DFT results

Mo on Al's site in a stack of amorphous Al2O3 between Mo(110) electrodes with 6.2 more O per nm² (1.9 Å from the outermost electrode plane at interface 1, site bonded to 5 O, 8.9×10¹³ cm⁻²) was studied in HSE06 (remark: one site in one model; includes another atom's leaving its site), where its number of Bader electrons that the electrode gains from the defect equals -0.28 and its Bader charge of the Mo atom equals 1.29 e.
Within PBE0-D3(BJ), the gas-phase reaction SbCl2(NCO) → SbCl2 + NCO (remark: not checked against measurements) is found to have a bond dissociation enthalpy at 298 K of 322.9 kJ/mol and a reaction entropy at 298 K and 1 bar of 158 J/(mol K).
Within PBE0-D3(BJ)//ωB97X-D3(BJ), the dissociation of MoOF<sub>4</sub> into MoF<sub>4</sub> and O in the gas phase (remark: not checked against measurements) is found to have a bond dissociation energy at 0 K of 5.63 eV.
Within PBE0-D3(BJ)//ωB97X-D3(BJ), the process e⁻ + V(NH<sub>2</sub>)<sub>4</sub> → V(NH<sub>2</sub>)<sub>3</sub> + NH<sub>2</sub>⁻ (dissociative attachment, gas phase) (remark: not checked against measurements) is found to have a thermochemical threshold energy at 0 K of 2.65 eV.